Calculated properties

Crystal & Case & Functional & Remark & Harmonic wavenumber [cm-1] \\
\hline
slab of Si(001) with an otherwise unterminated 2×1 surface & band of the C-H stretch of CH bonded to three Si (one mode per cell) at the reacting site before the step Cl* + H* → HCl(g) (at neighbouring atoms of two dimers in one row (Si-Cl and C-H)), cell area 2.4 nm² & DFT (PBEsol) & - & 2945 \\
β-Si$_{3}$N$_{4}$(0001) with 6.0 OH/nm² and 6.0 NH/nm² & band of the N-H stretch of hydrogen-bonded NH bonded to two Si (one mode per cell) at the reacting site before the step O-H* + Hf(NMe2)4 → O-Hf(NMe2)3* + HNMe2, cell area 1.5 nm² & rev-vdW-DF2 & such values missed their lab check in r2SCAN+rVV10 & 3279 \\